First-principles data

With WC, we obtain for Sr<sub>2</sub>Ba<sub>2</sub>O<sub>3</sub> (space group Cmm2) (remark: doubtful: it includes the strain energy of another functional's geometry) an energy of mixing from Ba4O3 and Sr4O3 in the P-43m structure of 9.066 meV/atom.